| formula | symmetry | case | theory | remark | result |
|---|---|---|---|---|---|
| NbNiCuAl | F-43m | neutral Al-on-Nb antisite, 32-atom cell, from the pure elements | SevenNet-0 (machine-learned potential) | - | formation energy -0.4 eV |
| Sc₃As₂Te | C2/m, no. 12 | - | r²SCAN+SOC | - | volume 22 Å³/atom |
| YAgS₂ | P2₁2₁2₁, no. 19 | arsenic dopant on a sulfur site (AsS) (site 2 of 2), 1/16 substitution | DFT-PBEsol | - | substitution energy 2.4 eV |
| CaIr₂O₆ | P-31m, no. 162 | (10-11)-oriented surface, 13.2 Å thick film | DFT (r2SCAN) | doubtful | mean distance to the nearest neighbour 1.964 Å; distance between the film's outermost nuclei 12.14 Å; shortest distance between two atoms 1.790 Å |